Calculations on FeHf14ZrO32 [P1] with r2SCAN0 yield an energy of formation of -3.69 eV per atom.
With rev-vdW-DF2, we obtain for Sn15SiH64 [P1] a volume of 16.1 Å³ per atom.
Calculations on KU2O6 [Fm-3m] with r2SCAN (remark: the magnetic order is undecided) yield a net moment of 0.11 μB per atom.
With r2SCAN+rVV10, we obtain for MnGe2Te4 [R-3m] an energy of formation of -0.21 eV per atom.
Calculations on Mn6Co5Ge [Imm2] with r2SCAN yield a spin polarisation of the current, negative for the minority spin of 100 %, a lowest plasma frequency of any direction of 2.19 eV, a highest plasma frequency of any direction of 2.68 eV, a resistivity times mean free path of 26.1 10⁻¹⁶ Ω m², a resistivity times mean free path, along the best axis of 22.8 10⁻¹⁶ Ω m² and a resistivity times mean free path, along the worst axis of 29.7 10⁻¹⁶ Ω m².
With r2SCAN, we obtain for Hf8N5 [P-4m2] a density of 13.42 g/cm³, an energy above competing phases of 76 meV/atom, a cohesive energy of 7.23 eV/atom and a states at Fermi level of 0.43 per eV per atom.
Calculations on BiInTe3 [P21/m] with r2SCAN+rVV10 yield a volume of 39.0 Å³ per atom.
Calculations on CuGaCr4S8 [F-43m] with r2SCAN yield a bulk modulus of 97 GPa.
With r2SCAN, we obtain for Y2PtGe [P21/m] a volume of 22.9 Å³ per atom.
Calculations on Ca3TeO6 [P21/c] with vdW-DF-cx yield an energy of formation of -2.54 eV per atom.
Calculations on CaTa2Ir2 [I4/mmm] with r2SCAN yield a shear modulus of 59 GPa and a Young's modulus of 158 GPa.
Calculations on Zr2PbC [P63/mmc] with r2SCAN yield a bulk modulus of 125 GPa.